[r2SCAN+rVV10] amorphous SiO2 with 4.1 OH/nm², band of the rock of CH2 bonded to C and Si (mixed with the rock of CH3 bonded to C; one mode per cell) at the reacting site after the step O-H* + Si(nPr)Cl3 → O-Si(nPr)Cl2* + HCl, 1.5 nm² cell (remark: one small patch, and a learned potential made the glass; the product may have lower forms): share of the assigned vibration in the band = 29 %
[LC-ωPBE-D3(BJ)/SMD//B3LYP-D4] oxidative attack of H2O2 on the Ge–Si bond of the Ge(OH)2F–SiH3 cluster model of SiGe in water, 3 further explicit waters, etchant at 1 mol/L, multistep oxidation (remark: this method missed its lab check; the change with temperature is unreliable; ωB97M-V's barriers for Ge and SiGe are far above those from measured etch rates): log10 of the reaction rate per bond in 1/s from the Eyring equation at 80 °C with 1 M etchant = -3.5
[scalar-relativistic r2SCAN] an isolated pair of neutral S and Te atoms, lowest electronic state found, head-on collision, by centre-of-mass energy (remark: not checked against measurements; the basis may hold a barely bound electron too tightly): closest-approach distance at 3000 eV = 0.3897 Å
[LC-ωPBE-D3(BJ)/SMD//B3LYP-D4] Si–O bond scission in Si(CH3)3–OSiH3 (low-k SiCOH cluster model) by HF together with H3O⁺ in water, 3 further explicit waters, etchant at 1 mol/L, its parts already together, direct path with no adduct (remark: this method missed its lab check; the change with temperature is unreliable): log10(k_Eyring/s⁻¹) per bond at 80 °C with 1 mol/L pre-associated etchant = -1.0
[DFT (PBEsol)] Cu (Fm-3m, No. 225), Sn solute atom at the (100) surface, unreconstructed, with the step along [011], on the vicinal (9 -1 1) surface with terraces 11.4 Å wide, one Sn per 7.6 Å of step, with Sn as an adatom on the terrace (remark: converged only to about 0.04 eV): change in work function (Φ − Φ_clean) = -0.08 eV
[r2SCAN+rVV10] tetragonal (P42/nmc) Hf0.5Zr0.5O2 with La on 6.25% of the cation sites, Ge on 3.12% of the cation sites and compensating vacancies on 1.56% of the O sites, stress-free, one quasi-random Zr15Hf14La2GeO63 cell (remark: this method missed its lab check): mean static k value at fixed strain = 39.8, smallest principal static relative permittivity, strain-clamped = 22.2, intermediate principal low-frequency dielectric constant at constant strain, ionic plus electronic = 44.1, largest eigenvalue of the static dielectric tensor at fixed strain = 52.9
[harmonic transition-state theory on rev-vdW-DF2] reaction RhCp(CO)2* + H* → Rh(CO)2* + CpH* on Si-terminated MnP-type RhSi(011) (axes b < a < c) (remark: this method missed its lab check on barriers; the path may rise further; a lower path, on which other bonds change too, may exist; only an estimate, as no saddle converged): log10 of the forward rate constant in site⁻¹ s⁻¹ at 200 °C and unit coverages = 2.3, log10 of the forward rate constant in site⁻¹ s⁻¹ at 300 °C and unit coverages = 4.1, log10 of the forward rate constant in site⁻¹ s⁻¹ at 400 °C and unit coverages = 5.3, log10 of the reverse rate coefficient in s⁻¹ per surface site at 300 °C, for unit coverages of the reacting species = -7.4
[DFT (PBEsol)] Co_Ni at the Σ5(310)[001] STGB in NiAl (CsCl structure), 3.86 solute atoms per nm² (remark: the solute's site lies off the boundary plane; the functionals differ on the solute's moment): cobalt solute magnetic moment = 0.24 μB
[optB88-vdW//rev-vdW-DF2] the reaction CO* → C* + O* on Rh(211) (remark: the same calculation in rev-vdW-DF2 missed its lab check): activation energy from the adsorbed reactant = 1.78 eV, transition-state energy referenced to the vapor-phase reactant = -0.33 eV
[optB88-vdW//r2SCAN+rVV10] clean (0001) surface of ruthenium, reaction [C2H5O]* + Hf(MeCp)2Me(OMe) → Me* + [C2H5O]Hf(MeCp)2(OMe) (Hf(MeCp)2Me(OMe) = methoxo(methyl)bis(methylcyclopentadienyl)hafnium) at a full inhibitor layer of ethanol (bound by EtOH → C2H5O* + ½ H2; 5.7 per nm²), less one molecule per cell,, 1.57 nm² cell (remark: not checked against measurements): reaction energy to the adsorbed products, relative to the separated reactants = -0.71 eV
[HSE06 on r2SCAN geometries] amorphous InGaZnO_x (In/Ga/Zn molar ratio 2/1/1), Zn atom (bonded to 4 O; 3.16 Å from the defect) at an O vacancy (charge +2; the missing O was bonded to 2 In and 1 Zn; nearest metals In at 2.2 Å, Zn at 2.4 Å, In at 2.4 Å, In at 3.1 Å and Zn at 3.2 Å) (remark: such values missed their lab check; a learned potential made the glass): ⁶⁷Zn quadrupolar coupling constant C_Q = 48.7 MHz
[r2SCAN-D4//ωB97X-D3(BJ)] gas-phase oxygen atom transfer (OAT) reaction of PtCl2(CO) with N2O forming PtOCl2(CO) and N2 (remark: the same calculation in ωB97M-V missed its lab check on activation energies; strong spin-orbit coupling is left out): ΔH‡(298 K) relative to separated reactants on the singlet surface = 90.7 kJ/mol
[DFT (r2SCAN)] zinc blende GaAs (F-43m, No. 216), B replacing Ga next to O replacing As, charge -1, atom: O with 1 B at 1.31 Å and 1 Ga at 1.97 Å, part of the defect: ground-state q_Bader(O) = -1.50 e
[optB88-vdW//rev-vdW-DF2] SiI2CH2CHCH2* on Si-terminated IrSi(011) (setting with b < a < c) (remark: the same calculation in rev-vdW-DF2 missed its lab check; some starts fell apart, so it may be short-lived): ΔE_form (ref. CH4(g), SiH4(g), HI(g), H2(g)) = -1.18 eV
[transition-state theory on optB88-vdW//r2SCAN+rVV10] β-Si3N4(0001) terminated with 6.0 Cl/nm² and 6.0 NH/nm², reaction aniline → NHPh* + H* (by N-H scission, opening one of the surface's Si-N bonds), 1.50 nm² cell, gas at 10 Pa (remark: r2SCAN+rVV10 missed its lab check on sticking probabilities; a higher saddle may lie on the way; with estimated vibrations): log10(k/s⁻¹) from the adsorbed state at 250 °C = -15.6
[r2SCAN+rVV10 with PBEsol's Born charges and ε∞] (100)-oriented anatase TiO2/HfO2 superlattice, 1 and 1 cation planes in turn, stress-free, space group P21/m, the ideal anatase cell's axes, single domain at 0 K and fixed strain (remark: this method missed its lab check): out-of-plane dielectric constant between fields of ±1 MV/cm = 22.6, ΔP_⊥ at an out-of-plane field of 1 MV/cm = 1.91 μC/cm2, dielectric energy density under a field of 1 MV/cm applied normal to the layers = 0.96 J/cm³
[DFT (r2SCAN)] NiAs-type NiBi (P63/mmc) (remark: not checked against measurements): electron-phonon coupling parameter = 0.353, transport e-ph coupling strength in the a direction, λ_tr,a = 0.369, transport electron-phonon coupling constant λ_tr along c = 0.394, logarithmic average phonon frequency ω_log = 11.4 meV
[r2SCAN on r2SCAN+rVV10 geometries] Mo(110), with half a layer of O in threefold hollows (2×1), O atom (bonded to Ru, and to 3 Mo of the surface; one of 3 alike) of intact adsorbed RuO4, coverage 0.89 per nm² (remark: partly dissociated, with a bond stretched by over 18%; at best metastable, as a reacted form is lower; a bond of the surface opens): Bader atomic charge q(O) in the electronic ground state = -1.09 e, Bader atomic charge q(O) in the core-hole final state, hole charge counted = -0.76 e, screening electrons gained by the adsorbate with the core hole (Bader count, which overstates charge transfer) = 0.75, highest minus lowest initial-state O 1s core-level shift (CLS) among like atoms = 0.10 eV
[harmonic transition-state theory on optB88-vdW//rev-vdW-DF2] HCOOH* + F* → HCOO* + HF* on W(110) (remark: the same calculation in rev-vdW-DF2 missed its lab check on barriers; a lower minimum than the products' lies just after the saddle): log10 of the reverse rate coefficient in s⁻¹ per surface site at 300 °C, for unit coverages of the reacting species = 13.1
[r2SCAN-D4//ωB97X-D3(BJ)] the gas-phase ion-pair formation e⁻ + Ga(C5Me5)Me → Ga(C5Me5)⁺ + CH3⁻ + e⁻ (remark: not checked against measurements; a structure keeps a stray imaginary mode): 0 K thermochemical threshold energy = 7.58 eV
[transition-state theory on optB88-vdW//r2SCAN+rVV10 (no better than guessing on published processes)] bare TiN(100) versus amorphous SiO2 with 4.1 OH per nm², initial uptake of bis(cyclopentadienyl)ruthenium after the inhibitor butanal (100 Pa; a full layer wherever it stays), precursor at 10 Pa (remark: r2SCAN+rVV10 missed its lab check on sticking probabilities; first steps on ideal surfaces, not a film's selectivity; one patch of a glass that a learned potential made; the limits are for a further step that takes 1 s or no time; the slab has a lower form; this approach missed its lab check on selectivity; uptake on TiN(100) is rough): lower bound on log₁₀(r_TiN(100)/r_SiO2) at 150 °C = -33.7, lower bound on log₁₀(r_TiN(100)/r_SiO2) at 250 °C = -30.5, lower bound on log₁₀(r_TiN(100)/r_SiO2) at 350 °C = -28.2, log10(r_TiN(100)/r_SiO2) upper bound (150 °C) = -22.0, log10(r_TiN(100)/r_SiO2) upper bound (250 °C) = -18.6, log10(r_TiN(100)/r_SiO2) upper bound (350 °C) = -16.2
[ωB97M-V//ωB97X-D3(BJ)] the gas-phase dissociation InH2(tBu) → InH(tBu) + H (remark: not checked against measurements): bond strength (BDE, 0 K) = 2.98 eV
[scalar-relativistic ωB97M-V] ruthenium–lead neutral-atom pair in isolation, lowest electronic state found, relative to the separate atoms (remark: not checked against measurements; lacks spin-orbit coupling, which matters here): potential energy of interaction with the atoms 1.8 Å apart = 7.961 eV, potential energy of interaction with the atoms 2 Å apart = 1.477 eV, potential energy of interaction with the atoms 2.2 Å apart = -1.021 eV, potential energy of interaction with the atoms 2.4 Å apart = -1.849 eV
[DFT (r2SCAN)] SrGa2H2 (P-3m1, No. 164), r2SCAN structure (remark: its Fermi surface is small, so slight doping could change this greatly): specific Sharvin conductance, (0001) plane = 0.0374 ×10¹⁵ S/m², specific Sharvin conductance, (10-10) plane = 0.0440 ×10¹⁵ S/m², specific Sharvin conductance, (11-20) plane = 0.0437 ×10¹⁵ S/m², specific Sharvin conductance, (10-11) plane = 0.0415 ×10¹⁵ S/m²
[r2SCAN+rVV10] wurtzite-structure AlN containing 25 at.% beryllium and 25 at.% germanium relative to total cations, stress-free, one quasi-random Al24Be12Ge12N48 cell, single domain (remark: not checked against measurements): piezoelectric modulus e33 = 0.96 C/m², piezoelectric modulus e31 = -0.35 C/m², piezoelectric modulus e15 = -0.19 C/m², e31,f = -0.57 C/m²
[DFT (r2SCAN)] amorphous InGaZnO_x (In/Ga/Zn molar ratio 1/4/1), 12 non-hydroxyl O atoms (those within 4 Å of the defect) at interstitial H (charge -1; as a hydroxyl; nearest metals Ga at 2.4 Å, Ga at 2.5 Å, Ga at 2.9 Å, In at 3.1 Å and Ga at 3.3 Å) (remark: not checked against measurements; a learned potential made the glass; metals trap two of the electrons, and in HSE06 such forms are almost never as stable as charge +1; without the cell's charged background, about 0.2 eV higher per unit of positive charge): mean O 1s binding energy shift in the initial-state approximation, relative to the same atoms without the defect = -0.06 eV
[HSE06-D3(BJ)//r2SCAN+rVV10] bulk solid LaCl3 (P63/m), etch reaction LaCl3(s) + 2 pyridine(g) → LaCl3(py)2(g) (py = pyridine) (remark: only r2SCAN+rVV10 has a lab check's verdict): ΔE_rxn per atom removed (overall reaction) = 1.14 eV
[RPBE+D4] Cl substituting for Si at the coincidence interface of C54 TiSi2(001) with two sheets of graphene, one solute atom per 0.59 nm², matched at 1:4 surface cells, rotated by 0.1°, graphene strained by -2.8% and -3.4%, with a the shortest axis and c the longest (remark: the same calculation in r2SCAN missed its lab check; an idealized interface, with no sites tried inside the graphene): Δ(2γ_int) per solute atom in the Rice-Wang model, solute on the TiSi2 fracture surface (negative = embrittling) = -0.96 eV
[DFT (PBEsol)] polar orthorhombic (Pca21) HfO2 with Ce on 6.25% of the cation sites, (001) film at -3% biaxial strain, one quasi-random Hf30Ce2O64 cell, uniform polarization reversal through the tetragonal structure (remark: not checked against measurements): energy barrier to polarisation reversal, ΔE_b = 66.4 meV per formula unit, ΔE between final and initial polarization states, E_final − E_initial, with dopants kept on their original sites = 3.0 meV per formula unit, P_s = ΔP/2 along the c axis = 60.2 μC/cm2
[r2SCAN+rVV10] otherwise clean Ge(001) surface in its 2×1 reconstruction under −1.5% in-plane strain, reaction Cl* + H* → HCl(g) (recombinative desorption) at neighbouring atoms of two dimers in one row (Ge-Cl and Ge-H), 2.48 nm² cell: TS distance between the Cl and H atoms that become bonded = 1.44 Å, transition-state interatomic distance of the Ge–H bond broken in the reaction = 2.04 Å, transition-state interatomic distance of the Ge–Cl bond broken in the reaction = 2.60 Å, lower bound on the imaginary vibrational wavenumber of the transition state = 92 1/cm
[DFT-LDA] wurtzite Al0.75Sc0.25N with Ga on 16.7% of the cation sites, stress-free, one quasi-random Al28Sc12Ga8N48 cell, single domain (remark: not checked against measurements): elastic constant C11 = 321 GPa, elastic constant C12 = 153 GPa, elastic constant C13 = 133 GPa, elastic constant C33 = 247 GPa, elastic constant C44 = 96 GPa
[ωB97X-D3(BJ)] transition state of the gas-phase ligand exchange Pt(acac)2 + Al(CH3)3 → Pt(acac)(CH3) + Al(acac)(CH3)2, singlet path; acac: acetylacetonate: absolute frequency of the imaginary mode = 167 1/cm, platinum–aluminum interatomic distance for the additional bond joining the reactants = 2.56 Å, Mayer bond order (MBO) of the additional Pt–Al bond linking the reactants = 0.52, carbon–aluminum interatomic distance for the additional bond joining the reactants = 2.31 Å, Mayer bond order (MBO) of the additional C–Al bond linking the reactants = 0.41, Σq_Hirshfeld (atoms of reactant 1) = 0.16 e